DFT results

perovskite RuCaO3
functional: r2SCAN
V_zz at the Ca nucleus: -2.03 ×10²¹ V/m²
electric field gradient asymmetry η at the calcium nucleus: 0.02
abs(C_Q) for Ca: 2.00 MHz
highest pure quadrupole resonance frequency of calcium: 0.428 MHz
V_zz at the Ru nucleus: -2.32 ×10²¹ V/m²
electric field gradient asymmetry η at the ruthenium nucleus: 0.67

cesium potassium nickel fluoride (Cs2KNiF6) in No. 139
functional: r2SCAN+U
V_zz at the Cs nucleus: -1.71 ×10²¹ V/m²
electric field gradient asymmetry η at the cesium nucleus: 0.00
abs(C_Q) for Cs: 0.142 MHz
highest pure quadrupole resonance frequency of cesium: 0.030 MHz
V_zz at the K nucleus: 1.17 ×10²¹ V/m²
electric field gradient asymmetry η at the potassium nucleus: 0.00

intermetallic Ba2Zn in No. 139
functional: r2SCAN+rVV10
V_zz at the Ba nucleus: 1.00 ×10²¹ V/m²
electric field gradient asymmetry η at the barium nucleus: 0.00
abs(C_Q) for Ba: 5.72 MHz
highest pure quadrupole resonance frequency of barium: 2.86 MHz
V_zz at the Zn nucleus: 1.00 ×10²¹ V/m²
electric field gradient asymmetry η at the zinc nucleus: 0.00

calcium yttrium silicide (CaY3Si8) in No. 115
functional: r2SCAN
V_zz at the Ca nucleus: -0.31 ×10²¹ V/m²
electric field gradient asymmetry η at the calcium nucleus: 0.00
abs(C_Q) for Ca: 0.303 MHz
highest pure quadrupole resonance frequency of calcium: 0.065 MHz

intermetallic Ca2La2Pd3 in No. 166
functional: r2SCAN
V_zz at the Ca nucleus: -2.24 ×10²¹ V/m²
electric field gradient asymmetry η at the calcium nucleus: 0.00
abs(C_Q) for Ca: 2.21 MHz
highest pure quadrupole resonance frequency of calcium: 0.473 MHz
V_zz at the La nucleus: 7.73 ×10²¹ V/m²
electric field gradient asymmetry η at the lanthanum nucleus: 0.00

Ba2Sb2As in No. 71
functional: r2SCAN+rVV10
V_zz at the Ba nucleus: -5.13 ×10²¹ V/m²
electric field gradient asymmetry η at the barium nucleus: 0.67
abs(C_Q) for Ba: 29.3 MHz
highest pure quadrupole resonance frequency of barium: 15.7 MHz
V_zz at the Sb nucleus: -39.6 ×10²¹ V/m²
electric field gradient asymmetry η at the antimony nucleus: 0.70

TaRh2Pt3 in Fddd
functional: r2SCAN
V_zz at the Ta nucleus: 6.07 ×10²¹ V/m²
electric field gradient asymmetry η at the tantalum nucleus: 0.16
abs(C_Q) for Ta: 465 MHz
highest pure quadrupole resonance frequency of tantalum: 99.4 MHz
V_zz at the Rh nucleus: 1.87 ×10²¹ V/m²
electric field gradient asymmetry η at the rhodium nucleus: 0.60

strontium yttrium cobalt oxide (Sr2YCoO6) in No. 139
functional: r2SCAN+U
V_zz at the Co nucleus: 14.5 ×10²¹ V/m²
electric field gradient asymmetry η at the cobalt nucleus: 0.00
abs(C_Q) for Co: 148 MHz
highest pure quadrupole resonance frequency of cobalt: 31.6 MHz

CsAuNH3 in No. 15
functional: r2SCAN
V_zz at the Cs nucleus: -4.78 ×10²¹ V/m²
electric field gradient asymmetry η at the cesium nucleus: 0.78
abs(C_Q) for Cs: 0.397 MHz
highest pure quadrupole resonance frequency of cesium: 0.080 MHz
V_zz at the N nucleus: -7.53 ×10²¹ V/m²
electric field gradient asymmetry η at the nitrogen nucleus: 0.07

lanthanum nickel boride (LaNi2B2) in No. 15
functional: r2SCAN
V_zz at the La nucleus: 13.6 ×10²¹ V/m²
electric field gradient asymmetry η at the lanthanum nucleus: 0.14
abs(C_Q) for La: 67.5 MHz
highest pure quadrupole resonance frequency of lanthanum: 14.4 MHz
V_zz at the Ni nucleus: -3.31 ×10²¹ V/m²
electric field gradient asymmetry η at the nickel nucleus: 0.86

La2Pd3Zn4Ga in P-4m2
functional: r2SCAN
V_zz at the La nucleus: 3.63 ×10²¹ V/m²
electric field gradient asymmetry η at the lanthanum nucleus: 0.33
abs(C_Q) for La: 18.1 MHz
highest pure quadrupole resonance frequency of lanthanum: 3.83 MHz
V_zz at the Ga nucleus: -5.72 ×10²¹ V/m²
electric field gradient asymmetry η at the gallium nucleus: 0.00

Fe3Ga2 in R-3m
functional: r2SCAN
V_zz at the Fe nucleus: -5.10 ×10²¹ V/m²
electric field gradient asymmetry η at the iron nucleus: 0.31